Crystal & Space group & Theory & Result \\
\hline
Ga$_{2}$Te$_{5}$ & I4/m & HSE06+D3 & net spin moment 0.00 Bohr magnetons per atom \\
KGeNbO$_{5}$ & P2$_{1}$/c & r²SCAN & formation energy -2.40 eV/atom \\
Ca$_{2}$PtZn$_{2}$P$_{3}$ & P6$_{3}$/mmc & r²SCAN, from the Fermi surface & direction-averaged plasma frequency 3.32 eV \\
NaFe$_{2}$As$_{2}$ & I4/mmm & r²SCAN & calculated density 4.87 g/cm^3; E$_{compound}$ − E$_{competing}$ phases -15 meV atom⁻¹; atomisation energy per atom 3.53 eV/atom; DOS at the Fermi level 0.14 per eV per atom \\